Computed values

Crystal	Case	Functional	Remark	Mixing energy relative to isostructural SnGeSe4 and SnSiSe4 sheets [meV per atom]
Sn2SiGeSe8	sheet	PW91	doubtful: it includes the strain energy of another functional's geometry	-0.626